When a (110) film of CoPt (about 11 Å thick, with Al for the outermost Pt) is calculated with DFT (PBE), the density of states within about 0.2 eV of the Fermi level is 1.475 states/eV per atom and the largest spin moment on one atom is 1.820 μB.

We ran AM05 on the orthorhombic W2CoNi(1 1 0) surface (Pmmm) (d_slab = 4.3 Å) and found that its density of states within about 0.2 eV of the Fermi level is 1.232 states/eV per atom.

We ran DFT (PBEsol) on the orthorhombic TiNbO4(1 0 0) surface (Cmmm) (d_slab = 13.2 Å) and found that its density of states within about 0.2 eV of the Fermi level is 0.484 states/eV per atom.

We ran PBE+D3(BJ) on a nanosheet of monoclinic SnMoS2Se2 (Cm) (layer count 1) (remark: doubtful: the k-mesh, or the interpolation on it, may be too coarse) and found that its density of states within about 0.2 eV of the Fermi level is 0.308 states/eV per atom.

When a (10-10)-cut slab of tantalum hemicarbide (slab thickness of about 8 Å) is calculated with RPBE, the density of states within about 0.2 eV of the Fermi level is 0.810 states/eV per atom.

When the (0001) surface of D019 Fe3Ga (P63/mmc) (8.2 Å film) is calculated with DFT (PBE), the density of states within about 0.2 eV of the Fermi level is 0.818 states/eV per atom, the spin polarisation near the Fermi level is -38.41 % and the largest spin moment on one atom is 2.456 μB.

We ran DFT (PBE) on the cubic K2TlIn(1 1 0) surface (F-43m) (d_slab = 11.6 Å) (remark: doubtful) and found that its density of states within about 0.2 eV of the Fermi level is 0.442 states/eV per atom.

When the (001) surface of Ti2NbCN2 (Immm) (18.3 Å film) is calculated with DFT (PBE), the density of states within about 0.2 eV of the Fermi level is 0.418 states/eV per atom.

We ran DFT (PBE) on the (100) surface of Hf2Ag (I4/mmm) (8.0 Å film) and found that its density of states within about 0.2 eV of the Fermi level is 1.010 states/eV per atom.

We ran DFT (PBE) on the body-centered cubic potassium metal(1 1 1) surface (d_slab = 13.6 Å) and found that its density of states within about 0.2 eV of the Fermi level is 0.928 states/eV per atom.

When PdBr2 (R-3m) is calculated with DFT-LDA, the density of states within about 0.2 eV of the Fermi level is 1.600 states/eV per atom and the mean Fermi velocity is 2.385 10⁵ m/s.

We ran WC on the (100) surface of MoPt (Pmma) (11.2 Å film) and found that its density of states within about 0.2 eV of the Fermi level is 0.966 states/eV per atom.

When a (110)-cut slab of tantalum monocarbide (approx. thickness 10 Å, Zr instead of the outermost Ta) is calculated with DFT (PBE), the density of states within about 0.2 eV of the Fermi level is 0.342 states/eV per atom.

When tetragonal Co2ZrSi2 (I4/mmm) is calculated with DFT-LDA, the density of states within about 0.2 eV of the Fermi level is 0.502 states/eV per atom.

We ran DFT (PBEsol) on the (11-20) surface of LiRh (P-6m2) (5.3 Å film) (remark: doubtful) and found that its density of states within about 0.2 eV of the Fermi level is 1.327 states/eV per atom.

When the monoclinic Ti3SeS2(0 1 0) surface (Cm) (d_slab = 4.9 Å) is calculated with RPBE, the density of states within about 0.2 eV of the Fermi level is 0.919 states/eV per atom.